Formula; Symmetry; Method; Remark; Result
PbMnCl4; I41/a; r²SCAN+U; -; enthalpy of formation -1.48 eV per atom
monoclinic CeTi2O6; C2/c; derived from the RPA on formation and cohesion (on PBEsol's orbitals); -; formation energy per oxygen atom in the random phase approximation -4.91 eV
cubic Nb7Sn; Im-3m; DFT-PBE; -; magnetic moment per atom 0.00 μ_B/atom
tetragonal BaSmBi; I4/mmm; DFT (r2SCAN); 4f levels left out; computed energy band gap 0.00 eV
RbLiMnTe2; I-4m2; r²SCAN+rVV10; -; "volumetric mass density 4.44 g/cm³; E_compound − E_competing phases -24 meV/atom; crystal binding energy relative to isolated atoms 3.24 eV per atom"
vacancy-ordered double perovskite cesium hexabromoplatinate; Fm-3m; DFT (r2SCAN); -; r2SCAN electronic dielectric constant 3.83
trigonal Zn2Mo3O8; P3m1; DFT (r2SCAN); -; enthalpy of formation -1.93 eV per atom
tetragonal thallium(I) orthovanadate (Tl3VO4); I-42m; DFT (r2SCAN); -; enthalpy of formation -1.61 eV per atom